Simulation summary

Task: estimate the binary-encounter-Bethe (BEB) theory on G0W0 levels//ωB97X-D3(BJ) result for gaseous ZnH(NH2) (name: amidohydridozinc) (remark: not checked against measurements).
Answer: electron energy at the ionization cross section maximum 86 eV

Q: What does binary-encounter-Bethe (BEB) theory on G0W0 levels//ωB97X-D3(BJ) give for gaseous CF3CH2CF3 (name: 1,1,1,3,3,3-hexafluoropropane) (remark: not checked against measurements)?
A: The electron energy at the ionization cross section maximum is 115 eV.

Task: estimate the binary-encounter-Bethe (BEB) theory on G0W0 levels//ωB97X-D3(BJ) result for gaseous Se(NEtMe)2 (name: bis(ethylmethylamido)selenium) (remark: not checked against measurements).
Answer: electron energy at the ionization cross section maximum 70 eV

Q: What does binary-encounter-Bethe (BEB) theory on G0W0 levels//ωB97X-D3(BJ) give for gaseous Si(NHtBu)2 (name: bis(tert-butylamido)silicon) (remark: not checked against measurements)?
A: The electron energy at the ionization cross section maximum is 70 eV.

Q: What does binary-encounter-Bethe (BEB) theory on G0W0 levels//ωB97X-D3(BJ) give for gaseous In(OH)2 (name: dihydroxoindium) (remark: not checked against measurements)?
A: The electron energy at the ionization cross section maximum is 90 eV.

Task: estimate the binary-encounter-Bethe (BEB) theory on G0W0 levels//ωB97X-D3(BJ) result for gaseous CMe2 (name: dimethylcarbon) (remark: not checked against measurements; a ground state's spin is unsure).
Answer: electron energy at the ionization cross section maximum 72 eV

Task: estimate the binary-encounter-Bethe (BEB) theory on G0W0 levels//ωB97X-D3(BJ) result for gaseous SeO2F (name: fluorodioxoselenium) (remark: not checked against measurements).
Answer: electron energy at the ionization cross section maximum 98 eV

Task: estimate the binary-encounter-Bethe (BEB) theory on G0W0 levels//ωB97X-D3(BJ) result for gaseous Sn(dmamp) (name: (1-dimethylamino-2-methyl-2-propoxo)tin) (remark: not checked against measurements).
Answer: electron energy at the ionization cross section maximum 70 eV

Q: What does binary-encounter-Bethe (BEB) theory on G0W0 levels//ωB97X-D3(BJ) give for gaseous SnF2Cl2 (name: dichlorodifluorotin) (remark: not checked against measurements)?
A: The electron energy at the ionization cross section maximum is 83 eV.